At the LC-ωPBE-D3(BJ)/SMD//B3LYP-D4 level, the aqueous reaction between the OH⁻ anion and Si(OH)3-CH(SiH3)2 (a cluster analogue of SiC or SiCO) that breaks the Si–C linkage (3 further explicit waters, etchant at 1 mol/L, associative path) (remark: this method missed its lab check; the change with temperature is unreliable) shows a decadic logarithm of the Eyring–Polanyi rate per bond in s⁻¹ at 80 °C with etchant at 1 mol dm⁻³ of -0.7.